Simulation summary

indium gallium arsenide InGaAs2 (Cm) by LDA -> volume per atom 25 Å³ per atom
Nb4CuGa (I422) by PBEsol (remark: without LO-TO splitting) -> top zone-centre optical mode 289 cm-1
B2PAs (I-42d) by HSE06 -> theoretical bandgap energy 1.9 eV
intermetallic LaPdCuZn (R3m), -3.6% biaxial strain in the (11-20) plane by HSE06 (remark: doubtful) -> energy relative to the unstrained structure 21.87 meV/atom
AlCa2NO2 (Cmc2_1) by SevenNet-l3i5 (machine-learned potential) -> lowest zone-center optical phonon frequency (negative if imaginary) 112.0 cm-1
intermetallic WTaRh6 (P-6m2) by r2SCAN+SOC -> DOS within ~0.2 eV of E_F 0.624 states/eV per atom
barium lead tin sulfide Ba3Pb2SnS6 (C2) by r2SCAN -> maximum zone-centre vibrational frequency of the computational cell 239.5 cm-1, energy relative to the composition-weighted average of Ba5SnS6 and Pb5SnS6 in their C2/m forms -0.179 meV/atom
Cs2TeCl4Br2 (I4/mmm) by PBEsol+D3 -> theoretical bandgap energy 1.9 eV
cesium rubidium gold phosphide CsRb2Au3P2 (R-3m) by PBEsol (remark: without LO-TO splitting) -> top zone-centre optical mode 330 cm-1
intermetallic Mg2AuZn3 (R-3m) by r2SCAN-L -> DOS within ~0.2 eV of E_F 0.260 states/eV per atom
ruthenium hafnium silicide Ru4HfSi3 (Im-3m) by HSE06 (remark: doubtful: it includes the strain energy of another functional's geometry) -> energy relative to the composition-weighted average of RuSi and RuHf in their Pm-3m forms 3.878 meV/atom
AlGa3P2As2 (R3m), +1% biaxial strain in the (11-20) plane by r2SCAN (remark: without LO-TO splitting) -> top zone-centre optical mode 430 cm-1